Simulation summary

With DFT (PBEsol), we obtain for V2WCr3 (Cmmm) a bulk modulus of 260 GPa.
With HSE06+D3, we obtain for a sheet of Hf2Zr3S7Se3 (Cm) (1 layer) an ionization energy of 6.5 eV.
With DFT-LDA, we obtain for the TiRh6Al5 (010) surface (Cmmm) (6.3 Å film) a work function of 5.1 eV.
With PBEsol+D3, we obtain for Ag2TeI6 (P-31m) (remark: doubtful) a hole mass (harmonic mean over directions) of 1.125 m_e.
With DFT (PBEsol), we obtain for Ti5Mo3Al4N4 (P3m1) a bulk modulus of 178 GPa.
With rev-vdW-DF2, we obtain for a (001)-oriented slab of Ba4InO (about 9 Å thick (on the ordered crystal's own axes), with Pb for the outermost Ba) a computed band gap of 0.0 eV.
Calculations on W_U in YUO4 (I4_1/amd) (1 in 4) with PBEsol+SOC (remark: doubtful) yield a density of states within about 0.4 eV of the Fermi level of 0.673 states/eV per atom.
With rMS-RPBEl, we obtain for Hf_In (site 3 of 7) in ordered In0.875Al0.125P0.25Sb0.75 (Pm) (1 in 14) (remark: doubtful: it includes the strain energy of another functional's geometry) a substitution energy of 0.7 eV.
Calculations on Ti_Sb in BiSbSe2Te (R3m) (14.3% Ti) with r2SCAN+D3(BJ) yield a net spin moment of the cell of 1 μB and a largest spin moment on one atom of 0.828 μB.
With HSE06 hybrid DFT, we obtain for V_Au^{0} in Y4AuGaO (P2_1/m) (28-atom cell) a density of states within about 0.4 eV of the Fermi level of 0.352 states/eV per atom.
With r2SCAN meta-GGA, we obtain for Ba2CdH6 (I4/mmm) a computed widest gap near the Fermi level of 1.747 eV and a computed gap between filled and empty levels of 1.747 eV.
Calculations on Pb7SSe4Te2 (C2/m) with r2SCAN meta-GGA yield a lattice constant a of 7.656 Å, a lattice constant b of 4.419 Å and a lattice constant c of 25.37 Å.
Calculations on V_W^{0} in CrTiWN3 (P3m1) (24-atom cell) with vdW-DF2 yield a density of states within about 0.4 eV of the Fermi level of 0.651 states/eV per atom.
With DFT (PBEsol), we obtain for Cu_Au^{0} (site 1 of 2) in Au3Cu5Sn8 (P-3m1) (48-atom cell) a density of states within about 0.4 eV of the Fermi level of 0.343 states/eV per atom.
With DFT (PBEsol), we obtain for the vacancy-ordered double perovskite Rb2PdBr6 (110) surface (7.3 Å film) an ionization energy of 6.4 eV.
Calculations on the Fe3RhCo2 (110) surface (P4/mmm) (6.0 Å film) with r2SCAN meta-GGA (remark: doubtful: it includes the strain energy of another functional's geometry) yield a surface energy of 2.4 J/m2.
With HSEsol, we obtain for the TaNb2Mo3 (010) surface (Amm2) (8.0 Å film) a computed band gap of 0.0 eV.
Calculations on Nb4AlC3 (P6_3/mmc) with r2SCAN+rVV10 yield a density of states within about 0.4 eV of the Fermi level of 0.306 states/eV per atom.
With r2SCAN meta-GGA, we obtain for In_Ni^{0} in NiAgIn4 (P4/mmm) (24-atom cell) a mean outward shift of the defect site's first shell of neighbours of 0.225 Å and a largest shift of a host atom of 0.225 Å.
With r2SCAN+SOC, we obtain for V_Zr^{0} in HfZrBi (I4mm) (27-atom cell) a density of states within about 0.4 eV of the Fermi level of 0.630 states/eV per atom.
Calculations on Mg_Zn^{0} in a sheet of MgZnBi (24-atom cell) with WC (remark: doubtful) yield a work function of 3.7 eV.
With HSE06 hybrid DFT, we obtain for the (100) surface of Rb3NiO2 (P42/mnm) (6.2 Å film) (remark: doubtful: it includes the strain energy of another functional's geometry) a surface energy of 0.4 J/m2.
Calculations on Ni_Co in ordered PtCoSi0.5Ge0.5 (P4mm) (12.5% Ni) with PBEsol+DMFT yield a largest lasting moment of a d shell in the paramagnet of 0.493 μB and a largest instantaneous moment of a d shell of 1.436 μB.
Calculations on S substituting for O (next to 2 Al and 1 Ti) in beta-Al2TiO5 (Cmcm) (1 in 30) with r2SCAN+rVV10 yield a computed widest gap near the Fermi level of 2.722 eV and a computed gap between filled and empty levels of 2.722 eV.